{"compound": "MgScCu₂(101̄0) surface", "space_group": "P6₃/mmc, no. 194", "system": "thickness t = 11.4 Å", "method": "MS-B86bl", "work function Φ [eV]": 3.55}
{"compound": "Ti₄FeNi(101) surface", "space_group": "P4/mmm, no. 123", "system": "thickness t = 11.3 Å", "method": "DFT-r2SCAN", "work function Φ [eV]": 3.27}
{"compound": "TiPtAu(100) surface", "space_group": "P4/nmm, no. 129", "system": "thickness t = 10.1 Å", "method": "DFT-r2SCAN", "work function Φ [eV]": 4.29}
{"compound": "LaCoZn(101̄0) surface", "space_group": "P6̄2m, no. 189", "system": "thickness t = 12.1 Å", "method": "optPBE-vdW", "work function Φ [eV]": 3.13}
{"compound": "Zr₂TiGa₂(101) surface", "space_group": "P4/mbm, no. 127", "system": "thickness t = 11.6 Å", "method": "DFT-PBEsol", "work function Φ [eV]": 3.76}
{"compound": "Ir₄Rh₄Ni", "system": "(110)-oriented slab, approximately 11 Å thick, indexed in the unit cell of the ordered structure", "method": "DFT-PBEsol", "work function Φ [eV]": 5.34}
{"compound": "TaVMo", "system": "(100)-oriented slab, ca. 8 Å thick, in the ordered crystal's own setting, outermost V sites occupied by Nb", "method": "rMS-RPBEl", "work function Φ [eV]": 3.81}
{"compound": "gadolinium diboride", "system": "(112̄0)-oriented slab, thickness of about 8 Å, with substitution of the outermost Gd by Sc", "method": "DFT-PBEsol", "work function Φ [eV]": 3.71}
{"compound": "Pu₂Ni₂Sn(100) surface", "space_group": "P4/mbm, no. 127", "system": "thickness t = 7.0 Å", "method": "DFT (LDA)", "remark": "not the ground state", "work function Φ [eV]": 3.24}
{"compound": "FeZn₂(110) surface", "space_group": "I4/mmm, no. 139", "system": "thickness t = 5.5 Å", "method": "DFT (LDA)", "work function Φ [eV]": 3.79}
{"compound": "AgCu₉(110) surface", "space_group": "Pmmm, no. 47", "system": "thickness t = 4.2 Å", "method": "WC", "work function Φ [eV]": 4.83}
{"compound": "CrCo₂(010) surface", "space_group": "Cmcm, no. 63", "system": "thickness t = 6.4 Å", "method": "optB86b-vdW+SOC", "work function Φ [eV]": 5.28}
{"compound": "Sn₃Sb₂As(110) surface", "space_group": "I4/mmm, no. 139", "system": "thickness t = 12.0 Å", "method": "SCAN+rVV10", "work function Φ [eV]": 4.70}
{"compound": "L10 VIr", "space_group": "P4/mmm", "system": "(101) surface, 4.4 Å film", "method": "r²SCAN+D3(BJ)-ATM", "work function Φ [eV]": 4.66}
{"compound": "FeRh₂Al₈(001) surface", "space_group": "Immm, no. 71", "system": "thickness t = 16.0 Å", "method": "r²SCAN+rVV10", "remark": "not the ground state", "work function Φ [eV]": 4.66}
{"compound": "SbSe₂", "system": "neutral Se monovacancy in a sheet, supercell size: 48 atoms", "method": "MS0", "work function Φ [eV]": 5.31}